CaCu5-type SrPt5, (10-10) surface plane by r2SCAN (remark: on the SrPt side of (10−10), next to Pt and Sr) → r2SCAN N2* dissociation barrier 3.21 eV, r2SCAN N2(g) dissociative chemisorption barrier 1.94 eV, E_ads(dissociated N2, adjacent fragments, r2SCAN) 1.65 eV, transition-state energy ETS for dissociative adsorption of N2 (r²SCAN) 1.937 eV
LiAlMo2O8 (P-1), (10-1) surface plane by band alignment (HSE06, as a correction to r2SCAN+rVV10) (remark: about 0.6 eV more on a face of like energy) → HSE06 hole injection barrier from CdTe at the lowest-energy surface 3.43 eV
Sn5O6 (P21/c) by r2SCAN+rVV10 → mass density 6.02 g/cm3, E_compound − E_competing phases 34 meV/atom, atomisation energy per atom 4.65 eV/atom
Na3Os4O12 (Im-3), (110) surface plane by r2SCAN+rVV10 → surface energy σ 1.5 J m⁻²
Mo2CuP (C2/m), (110) surface by r2SCAN → adsorption energy E_ads of O at the r2SCAN level -1.65 eV, adsorption energy E_ads of N at the r2SCAN level -1.61 eV, r2SCAN adsorption energy of N relative to that of O 0.042 eV
ZnCN2 (R-3m) by r2SCAN → mass density 4.13 g/cm3, E_compound − E_competing phases 52 meV/atom, atomisation energy per atom 4.75 eV/atom
YSiSe3 (P21/c), (010) surface plane by r2SCAN+rVV10 → surface energy σ 0.6 J m⁻²
tetragonal Ta (P42/mnm), dilute Co impurity by PBEsol → heat of solution of cobalt on the tantalum sublattice -0.41 eV, solution energy of Co on the Ta site at saturation 0.41 eV, volume change per Co atom substituting for Ta -9.0 Å³
Ga3Ru(NO2)4(NO3)16 (C2) by r2SCAN+rVV10 → shear modulus G 9 GPa, elastic modulus (E) 23 GPa
Nd2MgIr2 (Immm) by r2SCAN → elongation of the crystal's equilibrium form 1.04, equilibrium morphology flatness 1.07, dominant facet family's share of the equilibrium crystal shape (ECS) area 47.4 %, surface energy weighted by Wulff facet area fractions 1.16 J m⁻², energy of formation of a 5 nm nanocrystal -0.475 eV/atom, ECS sphericity 0.95
Heusler Co2MnSb (Fm-3m) by r2SCAN → bulk modulus 182 GPa
Na2MnF8 (Pnma) by r2SCAN+rVV10 → mass density 3.60 g/cm3, E_compound − E_competing phases 230 meV/atom, atomisation energy per atom 3.36 eV/atom
Co2Ga2Ge (P-3m1), (11-20) surface, no spin by r2SCAN → surface energy σ 1.5 J m⁻²
SiP2O7 (P63/m) by r2SCAN → mass density 2.89 g/cm3, E_compound − E_competing phases 6 meV/atom, atomisation energy per atom 5.63 eV/atom [expt.: SiP2O7 (AIII, monoclinic, P21/c): density 3.046 g/cm³ (single crystal, X-ray density, X-ray diffraction)]
Sr2LuNbO6 (P21/c) by r2SCAN → energy of the self-trapped electron level below the conduction band edge 1.13 eV, self-trapping energy of the electron polaron 0.30 eV, Nb-centered electron polaron level depth 1.13 eV
Y5Mo2O12 (C2) by r2SCAN+U+rVV10 → maximum on-site magnetic moment 0.68 μ_B, saturation magnetisation μ_0M_s 0.05 T, energy gain of the FM state over the most stable alternative spin configuration 107 meV per magnetic atom
α-Li3AlH6 by r2SCAN → self-trapped hole level depth 0.90 eV, STH binding energy 0.355 eV
BaAg2SnS4 (I-42m) by r2SCAN+rVV10 → mass density 5.07 g/cm3, E_compound − E_competing phases 7 meV/atom, atomisation energy per atom 3.97 eV/atom [expt.: BaAg2SnS4 (orthorhombic, I222): density 5.003 g/cm³ (single crystal, X-ray density)]
Zr5BN4 (R-3m) by r2SCAN → magnetic moment per atom 0.0 μB/atom
Eu4In2N (I41/amd), (100) surface plane by r2SCAN → surface energy σ 0.7 J m⁻²
CoTiO3 (R32) by r2SCAN → bulk modulus 198 GPa
hexagonal HfRuP, (20-21) surface plane by r2SCAN → WF 4.0 eV
TiW3 (Fm-3m), compare: mixture by LDA against the same mixture relaxed again → ΔE_LDA vs. competing-phase mixture 19 meV/atom
Cs12ScIr3F28 (Immm) by r2SCAN (remark: the magnetic order is undecided) → maximum on-site magnetic moment 0.66 μ_B, saturation magnetisation μ_0M_s 0.00 T, unsigned degree of spin polarisation at EF 0.00 %, energy gain of the FM state over the most stable alternative spin configuration -1 meV per magnetic atom
V5AlC2 (Immm), (010) surface plane by r2SCAN → WF 3.6 eV
AgCdAlTe3 (C2221) by a search for surface states (r2SCAN+rVV10) (remark: may differ on a face or cut of like energy) → theoretical total extent of surface states into the band gap 0.00 eV, theoretical band gap narrowing due to occupied surface states 0.00 eV, theoretical band gap narrowing due to unoccupied surface states 0.00 eV
2H-WSe2 (P63/mmc), Ta substituting for W by a hydrogen-like model (on r2SCAN+rVV10's band mass) (remark: a hydrogen-like estimate) → acceptor level above the VBM 0.09 eV, depth of the defect's deepest level from the nearer band edge 0.09 eV
CuZn2AlSe4 (I-4) by HSE06 → theoretical min. direct gap 2.20 eV, theoretical band gap with SOC 2.11 eV
GeSi26C27 (F-43m) by r2SCANh → theoretical energy gap 2.3 eV
LiCaP (Pnma), (210) surface plane by band alignment in G0W0 (on r2SCAN's bands) (remark: about 1.7 eV more on a face of like energy) → conduction-band discontinuity ΔEC with respect to InP (one-shot GW, lowest-energy surface) 2.18 eV
AuBi (P63/mmc) by r2SCAN+rVV10 → magnetic moment per atom 0.0 μB/atom
UPt3B (P4mm), neutral U vacancy defect, U-rich by r2SCAN → defect formation energy 2.6 eV